Computed values

CH₂CHCHCH₂(ads) on HfN(100) with Hf/N termination by rev-vdW-DF2 → zero-point energy change on adsorption -0.02 eV, net Bader charge on the adsorbate -1.19 e, work function change on adsorption (one adsorbate per 1.03 nm²) 0.51 eV, highest harmonic wavenumber of the adsorbate 3000 cm-1
ScF₃(100), fivefold site, ligand transfer F* + TiCl4 → Cl* + TiFCl3, which hands Cl to a top Sc atom (originally bonded to 5 F), surface unit cell of 1.62 nm² by ωB97M-V//r2SCAN+rVV10 (remark: not checked against measurements) → adsorption energy before reaction (negative if bound) -1.78 eV, reaction energy (from the separated reactants to the separated products) -0.25 eV, reaction energy (from the separated reactants to the adsorbed products, before desorption) -1.01 eV, desorption energy of the gaseous product 0.75 eV
AlN, Zr at the Al position neighboring a N vacancy, charge +1, spin 1/2, about Cs symmetry, nucleus: N with 4 Al at 1.88 to 1.89 Å, 3.7 Å from the atom with the most spin, mean of 2 alike by PBEsol on HSE06 geometries → isotropic ¹⁴N hyperfine coupling a 8.37 MHz, axial ¹⁴N hyperfine coupling b (A∥ = a + 2b) 1.42 MHz, quadrupole coupling eQVzz/h of ¹⁴N 0.21 MHz, net spin on the atom (in its Voronoi cell) 0.031 electrons
interfacial O vacancy in the SiO₂/Si(001) model 3, 5.7 Å into the amorphous SiO2 from interface 1, total charge 0, reaction: Si-Si + a free H atom → Si• + H-Si, or a bridge of H by r2SCAN (remark: one path at one site in one model; the start is hardly a minimum; not checked against measurements) → forward barrier 0.00 eV, reaction energy (final less initial state) -1.76 eV
amorphous In-Zn oxide (In:Zn = 1:3), O atom (of a hydroxyl; neighbours Zn at 2.01 Å (which has 4 O), In at 2.10 Å (5 O), In at 2.54 Å (6 O); H at 0.997 Å; 1.0 Å from the defect) at interstitial H (charge +1; as a hydroxyl; nearest metals Zn at 2.3 Å, Zn at 2.5 Å, In at 2.8 Å, In at 2.8 Å and In at 3.0 Å), 1 eV broadening, energy scale calibrated to ZnO's measured peak by LAK with a full core hole on r2SCAN geometries (remark: not checked against measurements; a learned potential made the glass; includes a lasting rearrangement of the glass) → peak cross-section of the O K-edge absorption (1st of 2 peaks) 1.36 Mb, peak cross-section of the O K-edge absorption (2nd of 2 peaks) 0.70 Mb
Ni segregated at the Σ3 (111)[11̄0] symmetric tilt grain boundary in fcc Al, A = 0.83 nm² per solute by r2SCAN (remark: only its sign was checked against measurements; may depend on the cell's size) → Rice-Wang change in the work of separation per solute atom (negative if embrittling) (solute at its most stable site on either fracture surface) 0.06 eV, change in the work of separation per area (solute at its most stable site on either fracture surface) 0.01 J/m²
amorphous GaZnO_x (Ga/Zn = 1/2), O atom (of a hydroxyl; neighbours Zn at 2.03 Å (which has 4 O), Zn at 2.12 Å (4 O), Zn at 2.13 Å (4 O); H at 0.972 Å; 0.97 Å from the defect) at interstitial H (charge +1; as a hydroxyl; nearest metals Zn at 2.5 Å, Zn at 2.5 Å, Zn at 2.5 Å, Zn at 2.9 Å and Ga at 2.9 Å), smeared by 1 eV, energy axis anchored to the peak position measured for ZnO by r2SCAN with a full core hole (remark: not checked against measurements; a learned potential made the glass) → peak cross-section of the O K-edge absorption (1st of 3 peaks) 1.35 Mb, peak cross-section of the O K-edge absorption (2nd of 3 peaks) 1.19 Mb, peak cross-section of the O K-edge absorption (3rd of 3 peaks) 0.44 Mb
reaction Ni(dmap)2* → Ni(CH3N(CH3)CHCH(CH3)O)(dmap)* + H* on Ni/Si-terminated NiSi(111) precovered with 2.6 N(CH3)2 per nm², 1.54 nm² cell, dmap: 1-dimethylamino-2-propoxide by harmonic transition-state theory on optB88-vdW//rev-vdW-DF2 (remark: the same calculation in rev-vdW-DF2 missed its lab check on clean surfaces' barriers; the layer rearranges into a higher form than its reference, and a lower one may exist; any barrier to entering the layer is left out; may be too fast, as any rise to the separated fragments isn't counted) → log10 of the reaction probability per collision from the gas (300 °C, if the layer doesn't block it) 0.0
Zn₂SnO₄ (P₄₁₂₂) doped with Ti on 3.12% of the Zn sites (7.7×10²⁰ cm⁻³), periodically repeated neutral dopants, site with 6 O neighbors, r2SCAN lattice constants of the pristine host, no SOC by r2SCAN (remark: the same calculation in HSE06 missed its lab check) → calculated change in the band gap on doping (between the host-like band edges) 0.014 eV
amorphous InZnO_x (In/Zn = 5/1), O atom (neighbours In at 2.19 Å (which has 5 O), In at 2.21 Å (5 O), In at 2.23 Å (6 O), In at 2.34 Å (5 O)), undefected host, quenched structure no. 4, broadening width 1 eV, energies corrected to reproduce the experimental peak in ZnO by r2SCAN with a full core hole (remark: such values missed their lab check; a learned potential made the glass) → onset of the O K-edge absorption (where the cross-section reaches 0.25 Mb) 531.23 eV, centroid of the O K-edge absorption (over 528 to 548 eV) 538.11 eV, peak energy of the O K-edge absorption (1st of 2 peaks) 532.9 eV, peak energy of the O K-edge absorption (2nd of 2 peaks) 536.7 eV
GaN, Sc at the Ga position neighboring a N self-interstitial, total magnetic moment 1 μB for q = +2 and 2 μB for q = +1 by HSE06 (remark: such energies were too low in their lab check) → vertical emission energy if radiative (electron capture at charge +2) 1.09 eV, vertical photoionization energy (hole release from charge +2) 2.12 eV
cubic Y2O3 (Ia-3), N on O's site next to a vacancy of Y, charge +1, spin 1/2, on the Y site with 6 O at a mean 2.28 Å, about C1 symmetry, nucleus: Y with 6 O at 2.16 to 2.80 Å, 3.72 Å from the atom with the most spin by HSE06 (remark: the isotropic part lacks core polarization) → isotropic ⁸⁹Y hyperfine coupling a -0.90 MHz, axial ⁸⁹Y hyperfine coupling b (A∥ = a + 2b) -0.22 MHz
clean Cu(111), one impact of a neutral 50 eV Ar atom, impact at 30° to the surface normal on a slab at 0 K, incoming line at perpendicular distances of 0.44 and 1.77 Å from two uppermost Cu atoms by r2SCAN molecular dynamics (remark: one trajectory, not a mean) → kinetic energy of the atoms that stay (at the run's end, after 214 fs) 9.38 eV, gain in potential energy (at the run's end, after 214 fs) 13.22 eV, energy carried off by the damping that stands for the surrounding solid (at the run's end, after 214 fs) 13.50 eV
a free-standing (001) film of 6 cation layers cut from monoclinic (P21/c) HfO2, 2×1 cell, bare, doped with 2 Lu for Hf and 1 O vacancy per 53 Å² cell, dopants in the outermost cation layer by PBEsol on r2SCAN+rVV10 geometries (remark: not checked against measurements) → solution energy (taking up bixbyite Lu2O3 and giving off monoclinic HfO2) -0.104 eV per Lu, change on doping in the vacuum-level step (face near the dopants minus far face) -0.41 eV
TiN (Fm3̄m), ordered alloy with Al substituting for 1 of 8 Ti atoms, neutral Ti7AlN8 cell of symmetry Fm-3m, in tension along [100], other stresses relaxed by PBEsol → true tensile stress (at 15% tensile strain) 34.5 GPa, true tensile stress (at 17.5% tensile strain) 33.9 GPa, true tensile stress (at 20% tensile strain) 32.7 GPa
F-doped (101̄3)[12̄10] symmetric tilt grain boundary in hcp Ru, on Ru sites, solute coverage 2.25 atoms/nm² by r2SCAN → shortest F-Ru distance 2.06 Å, Bader charge of the F solute -0.70 e, expansion normal to the boundary, relative to the clean one -0.03 Å
initially clean Mo(110) with 4.8 H atoms added per nm², recoil ejection of MoH from the surface, MoH kicked as a unit along the outward surface normal, shared ligands included, 10 Mo-Mo, 1 Mo-H and 2 H-Mo surface bonds, Mo 1.10 Å below the topmost atom, 0.84 nm² supercell, T = 0 K, one 7.958 eV recoil trajectory, fragment taken as the kicked atoms with whatever ligands clung to them, less any lost by r2SCAN molecular dynamics → rise of the departing fragment (at 150.39 fs) 3.52 Å, rise of the departing fragment (at 198.79 fs) 4.00 Å
reaction Rh(CH2CHCH2)(CO)2* → Rh(CH2CHCH2)(CO)* + CO* on Si-terminated MnP-type RhSi(011) (axes b < a < c) precovered with 20.2 Rh per nm², 1.58 nm² surface supercell by harmonic transition-state theory on optB88-vdW//rev-vdW-DF2 (remark: the same calculation in rev-vdW-DF2 missed its lab check on clean surfaces' barriers; an adsorbed state may be short-lived; it may split as it lands; the surface itself rearranges; may be too fast, as any rise to the separated fragments isn't counted) → log10 of the forward rate constant in s⁻¹ (200 °C) 12.5, log10 of the forward rate constant in s⁻¹ (300 °C) 12.7, log10 of the forward rate constant in s⁻¹ (400 °C) 12.9
amorphous 3:1:1 indium-gallium-zinc oxide, In atom (bonded to 5 O; 3.99 Å from the defect) at an O vacancy holding one H (charge -1; as H on metal; the missing O was bonded to 2 In and 2 Zn; nearest metals Zn at 1.7 Å, In at 1.9 Å, Zn at 2.2 Å, In at 2.4 Å and Zn at 3.3 Å) by r2SCAN (remark: such values missed their lab check, which had only other elements; a learned potential made the glass; it may ionize in a larger cell; metals trap two of the electrons, and in HSE06 such forms are almost never as stable as charge +1) → quadrupole coupling C_Q of ¹¹⁵In 188 MHz, field-gradient asymmetry η 0.37
Si vacancy with added H near the interface of pseudomorphic Si0.5Ge0.5 on Si(001), in the silicon, 3.4 Å away from interface 1 by r2SCAN (remark: one site in one model; shallow levels aren't counted) → stable charge with the Fermi level at the VBM of Si0.5Ge0.5 0.00 e, stable charge with the Fermi level at the CBM of Si0.5Ge0.5 -1 e
interstitial H in amorphous InGaZnO4 of low density (5.24 g/cm³), 168-atom sample no. 8, Fermi level at the conduction band minimum, against ½H2 by r2SCAN (remark: a learned potential made the glass; the activation energy is too high, to judge by measurements) → lowest formation energy plus long-range migration barrier (charge +1) -0.04 eV
alpha-Al₂O₃ (R3̄c), Ca at the Al position neighboring Hf at the Al position, charge +1, spin 1/2, about C1 symmetry, nucleus: Al with 6 O at 1.79 to 2.18 Å, 2.18 Å from the atom with the most spin by HSE06 (remark: the isotropic part lacks core polarization) → isotropic ²⁷Al hyperfine coupling a -22.9 MHz, axial ²⁷Al hyperfine coupling b (A∥ = a + 2b) 0.50 MHz
amorphous InGaO_x (In/Ga = 1/1), In atom (bonded to 5 O; 3.27 Å from the defect) at interstitial H (charge -1; as H on metal; nearest metals Ga at 1.5 Å, Ga at 1.7 Å, Ga at 2.9 Å, In at 3.0 Å and In at 3.3 Å) by LAK on r2SCAN geometries (remark: such values missed their lab check, which had only other elements; a learned potential made the glass; usually not the lowest form at this charge; the sign means little, as η is near 1) → quadrupole coupling C_Q of ¹¹⁵In -196 MHz
the reaction RhH(CO)4* → RhH(CO)3* + CO* on Rh(111) precovered with 7.9 O per nm², 1.01 nm² cell by RPBE//rev-vdW-DF2 (remark: the layer rearranges into a higher form than its reference, and a lower one may exist; the search may have missed a lower arrangement of the layer; no saddle, and the path may rise further) → energy of the proposed path's top relative to the gas-phase reactant 0.52 eV